Simulation summary

PBEsol gives Mn5Co3 (Cmmm) (remark: doubtful: the run may have ended in a false, metastable or unconverged electronic or spin state) a D(E) averaged from about 0.4 eV below to about 0.4 eV above EF of 1.236 states/eV per atom, a spin polarization P close to the Fermi level of 21.37 % and a largest single-site spin moment (m_max) of 1.578 μB.
PBEsol gives a neutral La interstitial in LaPd4Al (Cmmm) (36-atom cell) a D(E) averaged from about 0.4 eV below to about 0.4 eV above EF of 0.450 states/eV per atom.
MACE-MPA-0 (machine-learned potential) gives a neutral P vacancy in BaThP2O8 (C2/c) (48-atom supercell, referenced to the pure elements) an energy of formation of 11.54 eV.
r2SCAN predicts that the (0 1 0) surface of FeCr2S4 (C2/m) (6.2 Å thin film) (remark: doubtful) has a workfunction of 5.13 eV.
HSE06 predicts that Se substituting for Te (5-fold site) in Ge2SbTe4 (P-1) (1 in 20) has a D(E) averaged from about 0.4 eV below to about 0.4 eV above EF of 0.319 states/eV per atom.
HSE12 predicts that the (0 0 1) surface of Pt2Cu (I4/mmm) (5.6 Å thin film) (remark: doubtful: it includes the strain energy of another functional's geometry) has a specific surface energy of 2.03 J m-2.
HSE06 gives a Cr-for-Cu substitution (site 2 of 2) in SrCaCu2F8 (I-4) (substituted fraction x = 1/8) (remark: doubtful) a calculated largest energy gap near the Fermi level of 1.398 eV.
r2SCAN+SOC predicts that a neutral Be vacancy (site 2 of 3) in Be12Pd (I4/mmm) (52-atom cell) has a D(E) averaged from about 0.4 eV below to about 0.4 eV above EF of 0.147 states/eV per atom.